With PBEsol ΔSCF on r2SCAN+rVV10 geometries, we obtain for an O atom (in C2H8AlHfO3; bonded to H and Hf; accepting an H bond from O) of the adsorbed product of the step Hf-O-H* + AlMe3 → Hf-O-AlMe2* + CH4 (earlier: HfCl4 binds at O-H and loses Cl as HCl, then H2O replaces the grafted group's Cl with OH, releasing HCl (three times)) on low-cristobalite SiO2 (101) facet terminated by single silanols at 4.9/nm² (adsorbed at an areal density of 0.61/nm²) (remark: its lab check passed, but had no case like this; the product may have lower forms) a core-level O 1s binding energy (from the vacuum level of the adsorbate-free surface, calibrated to one measured line) of 537.95 eV and a core-level O 1s binding-energy shift (relative to the substrate's own line) of 0.01 eV.